First-principles data

Within DFT-LDA, LaAgO$_{2}$ (R-3m) is found to have an orientationally averaged effective hole mass (harmonic average) of 1.233 m0.